Computed values

Hf2VAu (P4/mmm, tetragonal) (on the lattice of Ti2VAu) was studied in HSE06 hybrid DFT, where its calculated bandgap equals 0.00 eV.